Simulation summary

| compound | system | functional | remark | C_Q(¹⁷O) [MHz] |
|---|---|---|---|---|
| amorphous InGaZnO4 (cooled at 270 K/ps) | O atom (bonded to 2 In and 1 Zn; 3.64 Å from the defect) at interstitial H (charge +1; as a hydroxyl; nearest metals Zn at 2.4 Å, Zn at 2.6 Å, In at 2.7 Å, Ga at 3.0 Å and In at 3.0 Å) | LAK on r2SCAN geometries | such values missed their lab check; a learned potential made the glass; includes a lasting rearrangement of the glass | 5.20 |